First-principles data

amorphous oxide with a metal composition of In:Ga:Zn = 4:1:1, O atom (bonded to 3 In and 1 Ga; 3.94 Å from the defect) at interstitial H (charge +1; as a hydroxyl; nearest metals In at 2.7 Å, In at 2.8 Å, In at 2.9 Å, In at 3.0 Å and In at 3.1 Å); HSE06 on r2SCAN geometries (remark: such values missed their lab check; a learned potential made the glass; includes a lasting rearrangement of the glass); quadrupole coupling C_Q of ¹⁷O 3.71 MHz
fluorite-type niobium dihydride, structure optimized with r2SCAN; HSE06 + Boltzmann transport with a constant mean free path (remark: the same calculation in r2SCAN missed its lab check); ordinary weak-field Hall coefficient at 295 K (negative if electron-like) -1.32 ×10⁻¹⁰ m³/C
low-density non-crystalline InGaZnO4 (mass density 5.53 g/cm³), Ga atom (neighbours O at 1.86, 1.94, 2.02 and 2.07 Å; H at 1.61 Å; nearest metal Ga at 2.76 Å; 1.61 Å from the defect) at interstitial H (charge -1; as H on metal; nearest metals Ga at 1.6 Å, Zn at 1.7 Å, Ga at 3.1 Å, Ga at 3.1 Å and Ga at 3.1 Å); LAK on r2SCAN geometries (remark: such values missed their lab check; a learned potential made the glass; usually not the lowest form at this charge); quadrupole coupling C_Q of ⁷¹Ga -17.4 MHz; field-gradient asymmetry η 0.69
monoclinic hafnium dioxide [P21/c, No. 14], Mn_i defect; r2SCAN with HSE06 band edges (remark: a lower state may be missing; the carriers may be the host's own; a charge may not be stable); highest stable charge 4 e